DFT results

Q: What does HSE06 give for NbRh3Ga2 in P4/mmm?
A: The density of states within about 0.2 eV of the Fermi level is 0.269 states/eV per atom, the shear modulus (Hill average) is 101.8 GPa, the Young's modulus (Hill average) is 266.3 GPa, the elastic constant C11 is 360.2 GPa, the elastic constant C12 is 161.1 GPa and the elastic constant C13 is 169.1 GPa.

Task: estimate the OFR2 result for monoclinic Pt-Ag compound Pt2Ag5 in C2/m, monoclinic.
Answer: density of states within about 0.2 eV of the Fermi level 0.324 states/eV per atom

Q: What does HSE06 give for tetragonal Sc-Mo-Zn compound Sc2MoZn in P4/mmm, tetragonal?
A: The density of states within about 0.2 eV of the Fermi level is 1.009 states/eV per atom and the mean Fermi velocity is 4.025 10⁵ m/s.

Q: What does PBEsol give for BaCaCu2P2 in P-3m1?
A: The density of states within about 0.2 eV of the Fermi level is 0.205 states/eV per atom, the shear modulus (Hill average) is 46.76 GPa, the Young's modulus (Hill average) is 115.8 GPa, the elastic constant C11 is 157.4 GPa, the elastic constant C12 is 38.33 GPa and the elastic constant C13 is 47.26 GPa.

Task: estimate the r2SCAN result for tetragonal Pd-Ni-Ga compound PdNiGa in P4/nmm, tetragonal.
Answer: density of states within about 0.2 eV of the Fermi level 0.493 states/eV per atom, Drude plasma energy (mean over directions) 5.310 eV, Drude plasma energy (in the basal plane) 5.460 eV, Drude plasma energy (along c) 4.997 eV, resistivity times mean free path, ρλ (mean over directions) 9.823 10⁻¹⁶ Ω m² and resistivity times mean free path, ρλ (in the basal plane) 9.375 10⁻¹⁶ Ω m²

Q: What does MS1 give for TiAu2 in I4/mmm (+2.4% uniaxial strain along [100])?
A: The density of states within about 0.2 eV of the Fermi level is 0.411 states/eV per atom, the mean Fermi velocity is 3.185 10⁵ m/s, the spin polarisation near the Fermi level is 41.45 %, the largest spin moment on one atom is 0.377 μB, the energy relative to the unstrained cell is -2.059 meV/atom and the uniaxial stress, positive in tension is -1.178 GPa.

Q: What does HSE06 give for YPd3Al2 in P6/mmm?
A: The density of states within about 0.2 eV of the Fermi level is 0.412 states/eV per atom.

Task: estimate the vdW-DF-cx+SOC result for MoFe2Rh in I4/mmm.
Answer: density of states within about 0.2 eV of the Fermi level 1.207 states/eV per atom, largest spin moment on one atom 0.442 μB and largest orbital moment on one atom, in size 0.019 μB